DFT results

[r2SCAN+U+rVV10] rhombohedral LiTl2MoCl6 (space group No. 166): formation energy per atom = -1.43 eV per atom
[r²SCAN] Y5Ru4Cu (space group P4/mmm): hyperbolic spectral bandwidth Δ(ħω) = 0.00 eV, average interband ε₂ between 800 and 2500 nm = 27
[r2SCAN+rVV10] La4CSe2S (space group P2/m): reflection dip wavelength λ_dip = 540 nm, reflectivity at the bottom of the spectral dip = 16 %
[r²SCAN] VRuRhZn (space group F-43m): cell volume per atom = 13.2 Å^3/atom
[r²SCAN] monoclinic Sm5Ru2 (space group No. 15): Ru-site V_zz = 5.69 ×10²¹ V/m², ruthenium electric field gradient (EFG) asymmetry parameter = 0.77, absolute value of the nuclear quadrupole coupling constant of ruthenium = 63.3 MHz, highest pure quadrupole resonance frequency of ruthenium = 17.4 MHz
[r²SCAN] tetragonal RhIr2 (space group No. 139): cell volume per atom = 14.0 Å^3/atom
[r2SCAN+rVV10] Cu(H2PO2)2 (space group P21/c): closest H–P contact distance = 1.41 Å, closest P–O contact distance = 1.52 Å, closest Cu–O contact distance = 1.94 Å
[r²SCAN] monoclinic Zr2CuGe (space group No. 11): Zr 4d orbital occupancy per atom = 3.1, centroid of the occupied Zr 4d PDOS (E_F = 0) = -1.69 eV, Cu 3d orbital occupancy per atom = 9.6, centroid of the occupied Cu 3d PDOS (E_F = 0) = -3.55 eV, Ge 4s orbital occupancy per atom = 1.4, centroid of the occupied Ge 4s PDOS (E_F = 0) = -8.95 eV
[r²SCAN] tetragonal BaPr2ZnS5 (space group No. 140): Ba-site V_zz = -4.12 ×10²¹ V/m², barium electric field gradient (EFG) asymmetry parameter = 0.00, absolute value of the nuclear quadrupole coupling constant of barium = 23.5 MHz, highest pure quadrupole resonance frequency of barium = 11.8 MHz, Zn-site V_zz = -2.91 ×10²¹ V/m², zinc electric field gradient (EFG) asymmetry parameter = 0.00
[r²SCAN] Au3GaSn2 (space group I4/mmm): closest Au–Ga contact distance = 2.61 Å, closest Au–Sn contact distance = 2.79 Å
[r²SCAN] monoclinic AgVOF4 (space group No. 14): electron effective mass m_e* at 13° from a = 33 mₑ
[r²SCAN] hexagonal SrNiZn (space group No. 187): interband imaginary permittivity ε″ at 3 eV = 7.8, interband imaginary permittivity ε″ at 5 eV = 2.2